Computed values

[r2SCAN, at 300 K with vibrations] Ta3Au2C2 [R-3m]: volume at 300 K with vibrations by r2SCAN = 14.41 Å³ per atom
[DFT-r2SCAN] TaAsO4 [Pna21, No. 33]: density = 6.67 g/cm³, energy above competing phases = 34 meV/atom, cohesive energy = 6.00 eV/atom
[DFT-r2SCAN] Hf3Ta2Si6S [Pmmn, No. 59]: density = 9.51 g/cm³, energy above competing phases = 98 meV/atom, cohesive energy = 6.22 eV/atom, states at Fermi level = 0.33 per eV per atom
[DFT-r2SCAN] MgScAlSe4 [Imma, No. 74]: magnetic moment = 0.00 μB/atom
[DFT-r2SCAN] Ti3W4C7 [R3]: shear modulus = 215 GPa, Young's modulus = 530 GPa
[DFT-r2SCAN] NaZr8TaC8Bi2 [P3m1, No. 156]: magnetic moment = 0.00 μB/atom
[DFT-r2SCAN] Y3HfN4 [Cmmm, No. 65]: formation energy = -1.97 eV/atom
[DFT-r2SCAN] Sr4Sb6O19 [I23, No. 197]: magnetic moment = 0.00 μB/atom
[DFT-r2SCAN] Sr3AsN [Pnma, No. 62], (001) facet: surface energy = 0.70 J/m2
[DFT-r2SCAN] TiSn4Ge3O12 [P-1]: magnetic moment = 0.00 μB/atom
[DFT-r2SCAN] ThFeB4 [Pbam]: magnetic moment = 0.33 μB/atom
[DFT-r2SCAN] HfNiCu2 [Pmmn], (010) surface, no spin: work function = 4.55 eV